DFT results

| formula | space group | system | theory | remark | result |
|---|---|---|---|---|---|
| Cr2In | I4/mmm | - | PBEsol | - | DOS within ~0.2 eV of EF 0.907 states/eV per atom; mean Fermi speed 2.843 10⁵ m/s |
| PdCu3InBi | P-6m2 | at 4 GPa | BLYP | doubtful | DOS within ~0.2 eV of EF 0.308 states/eV per atom |
| VSe₂ | P3̄m1 | at the lattice parameters of SnSe₂ | r²SCAN+rVV10 | - | DOS within ~0.2 eV of EF 1.143 states/eV per atom; near-EF spin polarization 83.12 %; largest on-site spin moment 1.665 Bohr magnetons |
| TiSeN₂S | I4̄m2 | - | PBEsol | - | DOS within ~0.2 eV of EF 0.605 states/eV per atom |
| KBiHf2Se6 | P4/mmm | - | PBE | doubtful | DOS within ~0.2 eV of EF 0.115 states/eV per atom |
| TiGa8 | I4/mmm | - | AM05 | - | DOS within ~0.2 eV of EF 0.667 states/eV per atom |
| AuGaSeTe | P4mm | - | AM05 | - | DOS within ~0.2 eV of EF 0.461 states/eV per atom; mean Fermi speed 6.795 10⁵ m/s |
| rock-salt SnP | Fm-3m | - | PBE | - | DOS within ~0.2 eV of EF 0.321 states/eV per atom; mean Fermi speed 13.85 10⁵ m/s |
| Na₂CdSi | F4̄3m | - | PBE | doubtful | DOS within ~0.2 eV of EF 0.061 states/eV per atom |
| CdSnS₂ | P4mm | - | PBEsol | doubtful | DOS within ~0.2 eV of EF 0.132 states/eV per atom |
| Hf₃MoSi₄ | Pm | - | r2SCAN | - | DOS within ~0.2 eV of EF 0.376 states/eV per atom; near-EF spin polarization -3.91 %; largest on-site spin moment 0.643 Bohr magnetons |
| HfAlC2 | R-3m | +1% biaxial strain in the (0001) plane | optB88-vdW | - | DOS within ~0.2 eV of EF 0.535 states/eV per atom; mean Fermi speed 4.509 10⁵ m/s |